First-principles data

Cs3In3P4O16 in C2/c
functional: r²SCAN
me*: 0.52 m₀

Ni2MgAs2 in C2/m
functional: r²SCAN
Im ε_inter at ħω = 0.5 eV: 40
Im ε_inter at ħω = 0.75 eV: 33
Im ε_inter at ħω = 1 eV: 21
Im ε_inter at ħω = 1.25 eV: 18
Im ε_inter at ħω = 1.5 eV: 16
Im ε_inter at ħω = 2 eV: 16

PtMgO3 in R3c
functional: r²SCAN
modulus of rigidity: 95.3 GPa
E-modulus: 247 GPa
Poisson ratio (ν): 0.30
density: 8.46 g/cm³
K: 201 GPa
universal anisotropy factor AU: 0.68

CuAuGa2Se4 in I-4
functional: r²SCAN
me*: 0.05 m₀

Th3Ce5N8 in R-3m
functional: r²SCAN
zz component of the Th electric-field-gradient tensor in its principal axis system: 5.45 ×10²¹ V/m²
Th quadrupolar asymmetry parameter ηQ: 0.55
absolute value of the nuclear quadrupole coupling constant of thorium: 410 MHz
maximum thorium nuclear quadrupole resonance (NQR) frequency: 117 MHz

GaInCu2Se4 in I-4
functional: r²SCAN
compression modulus: 65 GPa

RhPdAl2 in P4/mmm
functional: r²SCAN
heat of formation: -0.99 eV/atom

MnWNbTa in F-43m
functional: r²SCAN
reflectance (λ = 450 nm): 61 %
reflectance (λ = 550 nm): 58 %
reflectance (λ = 633 nm): 54 %
reflectance (λ = 650 nm): 54 %

PtLaCaSi3 in Fmmm
functional: r²SCAN
Im ε_inter at ħω = 3 eV: 14
Im ε_inter at ħω = 5 eV: 8.0

Ir6Ta5Mg in Immm, Mössbauer signal from 193Ir nuclei
functional: r²SCAN
site-averaged isomer shift δIS (rel. to Ir metal): 0.81 mm/s

GaAgGeO4 in I-4
functional: r²SCAN
K/G: 3.42
vl: 4.55 km/s
sound velocity vT (shear mode): 2.09 km/s
Debye velocity: 2.35 km/s
T_Debye: 286 K
κ_min: 0.81 W m⁻¹ K⁻¹

AlNi2Sr in P63/mmc
functional: r²SCAN
Ni 3d electron count per atom (filled states): 9.0
centre of gravity of the occupied Ni 3d states with respect to the Fermi energy: -1.72 eV
Al 3p electron count per atom (filled states): 2.7
centre of gravity of the occupied Al 3p states with respect to the Fermi energy: -2.68 eV